DFT results

Within r²SCAN+rVV10, a (103) slab of orthorhombic thallium thorium telluride Tl2ThTe3 (space group #70) is found to have a surface energy of 0.41 J/m².
tetragonal barium boride Ba7B30 (space group #123) was studied in r²SCAN+rVV10, where its mean surface energy of the equilibrium shape equals 0.81 J/m², its share of the equilibrium shape on its main form of face equals 72 %, its flatness of the equilibrium shape equals 4.93, its elongation of the equilibrium shape equals 1, its sphericity of the equilibrium shape equals 0.62 and its formation energy of a 5 nm particle equals -0.323 eV per atom.
Within r2SCAN, a (310) slab of cubic La3BSb (space group #221) is found to have a work function of 2.51 eV.
tetragonal Ba3SiTe3Se2 (space group #90) was studied in SCAN, where its formation energy equals -1.53 eV per atom.
Within r2SCAN, monoclinic zinc beryllium selenide ZnBeSe2 (space group #6) is found to have a density of 4.85 g/cm³ and a cohesive energy of 3.44 eV/atom.
hexagonal vanadium germanide VGe2 (space group #180) was studied in r²SCAN+rVV10, where its magnetic moment equals 0.13 μB per atom.
A (110) slab of tetragonal lithium strontium oxide Li4SrO (space group #129) was studied in r2SCAN, where its work function equals 2.76 eV.
Within r²SCAN+U+rVV10, triclinic Ti16GdNaGe14O48 (space group #1) is found to have a bulk modulus of 57 GPa.
Within r²SCAN+U, rhombohedral MnFeMoSb2P6O24 (space group #146) is found to have a theoretical least direct gap of 2.73 eV and a theoretical band gap with spin-orbit coupling of 1.20 eV.
hexagonal indium sulfide In2S (space group #194) was studied in r²SCAN+rVV10, where its theoretical band gap equals 0.00 eV.
Within r2SCAN, a (011) slab of stibiotantalite (TaSbO4) is found to have a surface energy of 0.89 J/m².
orthorhombic CuNi2MgLi2As3 (space group #38) was studied in r2SCAN, where its volume equals 14.4 Å³ per atom.